Crystal & Space group & Case & Method & Remark & Result \\
\hline
monoclinic hafnium(IV) oxide & - & Ni$_{Hf}$, net spin 2 μB at charge -2 and 1 μB at charge -3 & HSE06 & one vibration describes it poorly; from an extrapolated curve; such values missed their lab check & Huang–Rhys factor in charge state -3, starting from the geometry of charge state -2 72 \\
a free-standing (111) film of 4 cation layers cut from cubic (fluorite, Fm-3m) CeO2 & - & bare & r2SCAN+rVV10 & not checked against measurements; the k-mesh can miss a band edge & energy from the valence band maximum to the vacuum level (average of both surfaces) 6.60 eV; χ (mean of both faces) 4.47 eV; theoretical energy band gap (counting any surface states) 2.13 eV \\
diamond cubic Si & Fd-3m & Pt on Si's site next to interstitial C, charge +1, spin 1/2, about Cs symmetry, nucleus: C with 3 Si at 1.81 to 1.84 Å, part of the defect and with the most spin & HSE06 & - & isotropic ¹³C hyperfine coupling constant 57.3 MHz; dipolar ¹³C hyperfine coupling constant T (A∥ = a$_{iso}$ + 2T) 49.0 MHz; integrated spin magnetization in the atom's Voronoi volume 0.564 electrons; integrated s spin density inside the atomic PAW sphere 0.018 electrons; atomic p spin population ρ$_{p}$ (PAW sphere) 0.283 electrons \\
the gas-phase dissociative electron attachment e⁻ + Sn(CH2tBu)Cl3 → Sn(CH2tBu)Cl2⁻ + Cl & - & - & r2SCAN-D4//ωB97X-D3(BJ) & not checked against measurements & 0 K thermochemical threshold energy 0.72 eV \\
interstitial Zr in amorphous Ta$_{4}$N$_{5}$ & - & relaxed from the largest voids, mean over sites & RPBE on r2SCAN geometries & not checked against measurements; a learned potential made the glass; the glass settled further at some sites & formation energy in the Zr-rich limit (bulk Zr reference) -0.98 eV \\
reaction cyclo[C(CH2CH3)CH2CH2CHCH]* → EtCpH* + H* on Ru(10-11) & - & EtCpH: 1-ethylcyclopentadiene & harmonic transition-state theory on r2SCAN+rVV10//rev-vdW-DF2 & the same calculation in rev-vdW-DF2 missed its lab check on barriers & log10 of the forward rate coefficient in s⁻¹ at 200 °C 12.6; log10 of the forward rate coefficient in s⁻¹ at 300 °C 12.7; log10 of the forward rate coefficient in s⁻¹ at 400 °C 12.8; log10(k$_{rev}$/s⁻¹) at 300 °C, per site at unit coverages 5.3 \\
clean MgO(100) surface & - & surface Mg atom (bonded to 5 O, and to Cl of the adsorbate; level with the adsorbate-free surface's top heavy atom; one of 4 alike) beside intact adsorbed HfCl4, coverage 0.71 per nm² & r2SCAN+rVV10 & a bond of the surface opens & shortest Mg–O bond 2.00 Å; largest bonded Mg–O distance 2.30 Å; substrate–adsorbate bond distance d(Mg–Cl) 2.74 Å \\
amorphous Si$_{3}$N$_{4}$ with 4.3×10¹⁴ cm⁻² NH$_{2}$ and 4.3×10¹⁴ cm⁻² NH & - & reaction N-H* + HfCp(NMe2)3 → N-Hf(C5H5)(NMe2)2* + HNMe2 (HfCp(NMe2)3 = (cyclopentadienyl)tris(dimethylamido)hafnium) at a full inhibitor layer of CF3COOH (bound by CF3COOH + NH2* → C2O2F3* + NH3; 3.4 per nm²), 1.16 nm² cell & ωB97M-V//r2SCAN+rVV10 & not checked against measurements; from a constrained structure, not a true saddle; its edge-sharing tetrahedra may be unusually reactive; one patch of a glass that a learned potential made; the slab has a lower form & ΔE‡ relative to the separated reactants 1.51 eV; reaction barrier from the adsorbed state 2.41 eV; change in transition-state energy on inhibition, inhibited minus uninhibited, most favourable site on each surface 2.06 eV \\